DFT results

We ran DFT-r2SCAN on TiGeO₄ (space group I4̄m2, no. 119) and found that its rigidity modulus is 76 GPa and its elastic modulus (E) is 204 GPa.
We ran r²SCAN+rVV10 on Li7Ga9S16 (space group P1) and found that its rigidity modulus is 21 GPa and its elastic modulus (E) is 54 GPa.
We ran DFT-r2SCAN on AgAu₂Al₃O₆ (space group Cmcm, no. 63) and found that its rigidity modulus is 76 GPa and its elastic modulus (E) is 200 GPa.
When ScTaO₄ (scandium tantalate) (space group P2₁/c, no. 14) is calculated with r²SCAN+rVV10, the rigidity modulus is 106 GPa and the elastic modulus (E) is 275 GPa.
When Zr₃Tl₂C₂ (space group P6₃/mmc, no. 194) is calculated with DFT-PBEsol, the rigidity modulus is 58 GPa and the elastic modulus (E) is 150 GPa.
When HfTi4Ni15 (space group P63/mmc) is calculated with DFT-r2SCAN, the rigidity modulus is 100 GPa and the elastic modulus (E) is 259 GPa.
We ran DFT-r2SCAN on AuTi₄N₃ (space group P6₃/mmc, no. 194) and found that its rigidity modulus is 115 GPa and its elastic modulus (E) is 296 GPa.
We ran r²SCAN+rVV10 on KSc₂AsS₂ (space group P6₃/mmc, no. 194) and found that its rigidity modulus is 42 GPa and its elastic modulus (E) is 103 GPa.
When Zr₂Te (space group P4/nmm, no. 129) is calculated with r²SCAN+rVV10, the rigidity modulus is 39 GPa and the elastic modulus (E) is 98 GPa.
When Hf₁₅TiO₉N₁₅ (space group R3, no. 146) is calculated with DFT-r2SCAN, the rigidity modulus is 104 GPa and the elastic modulus (E) is 271 GPa.
When Mn₈Ir₉Au₅Al₄ (space group P4/mmm, no. 123) is calculated with DFT-r2SCAN, the rigidity modulus is 79 GPa and the elastic modulus (E) is 206 GPa.
We ran DFT-r2SCAN on MgS (space group F-43m) and found that its rigidity modulus is 21 GPa and its elastic modulus (E) is 57 GPa.